hexagonal boron nitride, vacancy-Be pair (VN–BeB), at the measured lattice, charge +1, spin 1/2, about Cs symmetry, nucleus: Be with 3 N at 1.56 to 1.92 Å, part of the defect, 3.0 Å from the atom with the most spin
functional: r2SCAN on HSE06 geometries
remark: this charge is never the stable one; the sign means little, as η is near 1
e²qQ/h (⁹Be): -2.22 MHz